| Formula | System | Theory | Remark | Result |
|---|---|---|---|---|
| amorphous indium gallium oxide (In:Ga = 1:5 in atomic ratio) with interstitial hydrogen | Fermi energy at E$_{C}$, chemical potential set by ½H$_{2}$ | DD-PBE0 | a learned potential made the glass; not checked against measurements | standard deviation over samples of the formation energy at the most stable site (charge +1) 0.20 eV; standard deviation over samples of the formation energy at the most stable site (charge -1, counting only the hydride at -1) 0.22 eV |
| an isolated pair of neutral Na and Au atoms | lowest electronic state found, relative to the separate atoms | scalar-relativistic r²SCAN | not checked against measurements | interaction energy (2 Å apart) -0.997 eV; interaction energy (2.2 Å apart) -2.080 eV |